DFT results

Sc5Zr7Ni8Cu4Sn12 (#8) by r²SCAN -> magnetic moment 0.00 Bohr magnetons per atom
AcWN3 (#99) by HSE -> computed energy band gap 0.00 eV
Cu2NiAl (1 1 0) (#99) by r²SCAN -> r²SCAN ΔE_ads(H) -0.55 eV, ΔE_ads(CH3) at the r²SCAN level 0.62 eV, difference in adsorption energy (H minus CH3) at the r2SCAN level -1.18 eV
MnVO3 (P-1) by r²SCAN+U -> μ_0M_s 0.00 T, magnetic energy difference ΔE = E_other − E_FM (lowest-energy other order) -7 meV per magnetic atom
Mn2C (#60) by r²SCAN -> bulk modulus B_0 157 GPa
Mg2In12Sn10PTe23 (1 0 1) (#44) by r²SCAN+rVV10 -> surface energy σ 0.41 J m⁻²
TlAl7Cr7SnSb8O48 (#5) by r²SCAN+U -> shear modulus 109 GPa, elastic modulus (E) 282 GPa
Bi5As11O23 (#1) by r²SCAN+rVV10 -> crystal density 6.13 g/cm^3, E_coh 4.18 eV atom⁻¹
CaO2 (calcium peroxide) (#140) by r²SCAN+rVV10 -> crystal density 3.54 g/cm^3, energy above the lowest-energy combination of other phases 106 meV/atom, E_coh 4.76 eV atom⁻¹; vs measured: CaO2 (I4/mmm): density = 3.23 g/cm³
Cu3Ta4O12 (R32) by r²SCAN -> crystal density 8.41 g/cm^3, energy above the lowest-energy combination of other phases 65 meV/atom, E_coh 6.46 eV atom⁻¹, electronic DOS g(E_F) 0.34 per eV per atom
KTi2O2N (#164) by r²SCAN -> computed energy band gap 0.00 eV
Li4Be4Sb3As (#121) by HSE -> computed minimum direct band gap 1.73 eV, computed SOC-corrected band gap 1.51 eV